Calculated properties

We ran HSE06 on interstitial Al in cubic Y2O3 [Ia-3] and found that its (3+/2+) triple donor level above the valence band is 4.25 eV, its (3+/2+) triple donor level below the conduction band is 1.40 eV, its (2+/1+) double donor level above the valence band is 4.73 eV, its (2+/1+) double donor level below the conduction band is 0.92 eV, its (1+/0) donor level above the valence band is 4.78 eV and its (1+/0) donor level below the conduction band is 0.88 eV.
When Nb₂O₅ [P2₁/m] is calculated with HSE06, the calculated Eg (monolayer) is 4.40 eV.
We ran r²SCAN on the (1 0 0) facet of Ti₅FeSb₂ [I4/mcm] (outermost layer Ti, subsurface Sb) and found that its isotropic part of the surface stress tensor (positive for tension) is 0.7 N/m.
When indium substituting for silicon (InSi) in Ru₂HfSi [Fm3̄m] (at the defect's most favorable μ limit) is calculated with r²SCAN with HSE06 band edges (remark: Its formation energy is below zero at every Fermi level, so either the crystal takes up this defect in bulk, or a competing phase that would limit it isn't listed), the defect formation energy with EF halfway between the VBM and CBM is -0.54 eV.
We ran r²SCAN+rVV10 on the neutral tellurium vacancy (VTe) in PbSnTe₂ [R3̄m] (Te-rich growth conditions) and found that its net magnetic moment change Δμ is 0.0 Bohr magnetons.
We ran r²SCAN on a configurationally random alloy of Al₃.₇₅Ir₀.₂₅C₃ [R3̄m] and found that its E_form is -0.10 eV per atom.
When a hydrogen interstitial defect (Hᵢ) in Na₂PdO₂ [Immm] is calculated with HSE06, the (1+/0) donor level above the valence band is 1.74 eV, the (1+/0) donor level below the conduction band is 1.37 eV, the (0/1−) acceptor level above the valence band is 2.30 eV and the (0/1−) acceptor level below the conduction band is 0.81 eV.
We ran r²SCAN on the (0 0 1) facet of ScRh₄In₃ [I4/mmm] (outermost layer half a plane of In, subsurface 2 Rh) and found that its vacuum work function is 4.13 eV.